According to DFT-PBEsol, tetragonal Pb5S2Se2Te (space group I4mm) (I4mm ordered phase, 20% dissimilar pairs) has a relative energy vs. the I4mm ordering with 60% heteroatomic pairs of -0.475 meV/atom.